Simulation summary

surface-bound CH2CHCHCH2 on the (10-11) facet of ruthenium, 0.93 nm² cell
functional: rev-vdW-DF2
average adsorption energy per adsorbate at a coverage of 1.1 nm⁻² (negative if bound): -2.75 eV
average adsorption energy per adsorbate at a coverage of 2.2 nm⁻² (negative if bound): -2.65 eV
average adsorption energy per adsorbate at a coverage of 3.2 nm⁻² (negative if bound): -2.46 eV
average adsorption energy per adsorbate at a coverage of 4.3 nm⁻² (negative if bound): -1.81 eV

an adlayer of AlCl on Mo(110), 1.12 nm² cell
functional: rev-vdW-DF2
remark: not checked against measurements
average adsorption energy per adsorbate at a coverage of 13.4 nm⁻² (negative if bound): -2.20 eV